At the HISS level, an O vacancy with 2 N in place of 2 O beside it near the interface of amorphous SiO2 on amorphous InGaZnO4 (6.4 Å into the amorphous InGaZnO4 from interface 1) (remark: one site in one model; the defect moves or rebonds away from this site; an unsure charge correction; the same calculation in HSE06 missed its lab check) shows an ε(+6/+5) − E_VBM, a-InGaZnO4 of 2.24 eV.